crystal & case & method & remark & result \\
\hline
clean amorphous HfO$_2$ & reaction Mo(CO)6 → MoC6O6* (in which its C bonds to the surface's O), lateral cell area: 1.19 nm² & ωB97M-V//r2SCAN+rVV10 & not checked against measurements; one patch of a glass that a learned potential made & reaction energy before product desorption, relative to the separated reactants -1.23 eV \\
bare TiN(100) surface & reaction Ru(EtCp)2 → C14H17Ru* + H* (by C-H scission, on the surface's metal atoms; Ru(EtCp)2 = bis(ethylcyclopentadienyl)ruthenium) at a full inhibitor layer of phenylphosphonic acid (bound by PhPO3H2 → PC6H6O3* + ½ H2; 4.5 per nm²), lateral cell area: 1.78 nm² & r2SCAN+rVV10 & not checked against measurements; from a constrained structure, not a true saddle & ΔE$_{TS}$ (vs. separated reactants) 2.94 eV; shift of the transition-state energy by the inhibitor, inhibited less uninhibited surface, each at its best site 2.62 eV \\
a-SiO$_2$ with a surface OH coverage of 4.1 per nm² & H2O adsorbed on a full inhibitor layer of trimethoxy(phenyl)silane (bound by SiPh(OMe)3 + H* → SiC8H11O2* + CH4O; 2.1 per nm²), lateral cell area: 1.45 nm² & rev-vdW-DF2//r2SCAN+rVV10 & r2SCAN+rVV10 missed its lab check on layers' densities and losses; one patch of a glass that a learned potential made; the slab has a lower form & molecular adsorption energy (negative if bound) -0.68 eV \\
bare Cu(111) slab & reaction [CHO2]* + Ru(tmm)(CO)3 → [CHO2]Ru(tmm)(CO)2* + CO (Ru(tmm)(CO)3 = tricarbonyl(trimethylenemethane)ruthenium) at a full inhibitor layer of HCOOH (bound by HCOOH → CHO2* + ½ H2; 6.7 per nm²), A = 1.48 nm², P = 10 Pa & transition-state theory on rev-vdW-DF2//r2SCAN+rVV10 & not checked against measurements; an unconfirmed saddle; with estimated vibrations & log₁₀ of the net reaction rate per surface site (s⁻¹) at 150 °C, side reactions ignored -16.9; log₁₀ of the net reaction rate per surface site (s⁻¹) at 250 °C, side reactions ignored -13.9; log₁₀ of the net reaction rate per surface site (s⁻¹) at 350 °C, side reactions ignored -11.8 \\
bare W(110) slab & reaction WOCl4 → WOCl4* (between the inhibitors) at a full inhibitor layer of butanethiol (bound by BuSH → C4H9S* + ½ H2; 6.1 per nm²), less one molecule per cell,, A = 1.48 nm², P = 10 Pa & transition-state theory on rev-vdW-DF2//r2SCAN+rVV10 & not checked against measurements; a lower path may exist; from a constrained structure, not a true saddle; its electronic state is in doubt; the adsorbed precursor is ionized, so this holds only at about one per cell; the inhibitors move aside, over an unknown barrier; the reference layer relaxed to a lower form; the top may be a constrained point on the way into the layer; with estimated vibrations & Arrhenius activation energy for reaction from the adsorbed state (400 °C) 0.23 eV; decadic logarithm of the rate coefficient in s⁻¹ for reaction out of the adsorbed state at 400 °C 10.5 \\
bare Ru(0001) slab & reaction CCTBA → C12H9Co2O6* + H* (by C-H scission; CCTBA = dicobalt hexacarbonyl tert-butylacetylene) at a full inhibitor layer of aniline (bound by aniline → C6H6N* + ½ H2; 1.9 per nm²), lateral cell area: 1.57 nm² & r2SCAN+rVV10 & other bonds change too; the inhibitors move aside, over an unknown barrier & TS bond length of the reacting C–H pair 1.42 Å; TS bond length of the reacting H–Ru pair 1.65 Å; TS bond length of the reacting C–Ru pair 2.17 Å \\
Cl/NH-terminated β-Si$_3$N$_4$(0001) (6.0 Cl nm⁻², 6.0 NH nm⁻²) & tetrakis(ethylmethylamido)hafnium adsorbed, A = 1.50 nm², P = 10 Pa & transition-state theory on rev-vdW-DF2//r2SCAN+rVV10 & not checked against measurements & lg θ$_{eq}$ for molecular adsorption at 250 °C, with no reactions considered -9.9 \\
bare Mo(110) slab & reaction MoF6 → MoF4* + F* + F* at a full inhibitor layer of acetic acid (bound by AcOH → C2H3O* + O* + ½ H2; 3.9 per nm²), less one molecule per cell,, lateral cell area: 1.54 nm² & r2SCAN+rVV10 & not checked against measurements; from a constrained structure, not a true saddle; other bonds change too & ΔE$_{TS}$ (vs. separated reactants) -2.57 eV \\